Q: What does sX-LDA give for W2MoS5Te (P3m1)?
A: The calculated band gap is 0.55 eV.

Task: estimate the optB88-vdW result for tetragonal MoZrCN (P4mm, No. 99).
Answer: density of states within about 0.2 eV of the Fermi level 0.601 states/eV per atom

Task: estimate the TM result for monoclinic GaCl$_{3}$ (P2$_{1}$/c, No. 14) (at 8 GPa).
Answer: hole mass (harmonic mean over directions) 1.325 m_e

Task: estimate the MACE-MPA-0 (machine-learned potential) result for orthorhombic ordered PtSi$_{0.5}$Sn$_{0.5}$ (Fdd2, No. 43) (remark: doubtful: it relaxed to a cell whose proportions differ from the given one's by over 8%).
Answer: lowest optical phonon at the zone centre (negative if imaginary) 37.34 cm⁻¹

Q: What does r²SCAN give for SnHg5SeTe5 (Pm)?
A: The mean distance from the Hg site to its 6 nearest neighbours is 3.094 Å.

Task: estimate the HSE06+D3 result for GaBN2 (P-6m2) (at 1 GPa).
Answer: calculated smallest direct gap 3.124 eV

Task: estimate the rev-vdW-DF2 result for rhombohedral ordered Hf$_{0.75}$Ti$_{0.25}$S$_{2}$ (R$\bar{3}$m, No. 166).
Answer: energy of formation -1.64 eV per atom

Task: estimate the GGA-PBEsol result for orthorhombic Y$_{2}$Ni$_{3}$RhB$_{4}$C$_{2}$ (C222, No. 21).
Answer: energy of formation -0.60 eV per atom

Q: What does GGA-PBEsol give for zinc blende BeTe (+1.6% biaxial strain in the (111) plane)?
A: The hole mass (harmonic mean over directions) is 0.286 m_e, the energy relative to the unstrained cell is 4.857 meV/atom and the mean in-plane stress, positive in tension is 2.150 GPa.

Q: What does r2SCAN+SOC give for orthorhombic Sc$_{2}$Ti$_{2}$BiSb (Cmcm, No. 63)?
A: The density of states within about 0.4 eV of the Fermi level is 1.067 states/eV per atom.

Task: estimate the vdW-DF-C09 result for hexagonal ZrPdSi (P$\bar{6}$2m, No. 189) (remark: doubtful: it includes the strain energy of another functional's geometry).
Answer: energy of formation -1.00 eV per atom

Q: What does PBEsol+SOC give for BaYMn4P4 (P4/mmm) (at 4.5 GPa)?
A: The calculated band gap is 0.00 eV.

Task: estimate the DFT-LDA result for orthorhombic SrCa$_{3}$Ir$_{2}$Ag$_{2}$N$_{2}$ (Cmmm, No. 65).
Answer: density of states within about 0.4 eV of the Fermi level 0.380 states/eV per atom

Q: What does r²SCAN give for tetragonal VCrIr$_{6}$ (P4/mmm, No. 123)?
A: The net moment is 0.22 μB per atom.

Task: estimate the PET-OMat-S (machine-learned potential) result for rhombohedral Cu$_{3}$AuSn$_{6}$ (R$\bar{3}$m, No. 166).
Answer: elastic constant C44 22.48 GPa, Poisson's ratio (Hill average) 0.366, longitudinal speed of sound in a polycrystal 3.359 km/s, transverse speed of sound in a polycrystal 1.544 km/s and elastic Debye temperature 184.2 K

Task: estimate the r²SCAN result for trigonal InAl$_{3}$As$_{2}$P$_{2}$ (P3m1, No. 156) (-1.5% uniaxial strain along [11-20]).
Answer: calculated band gap 1.74 eV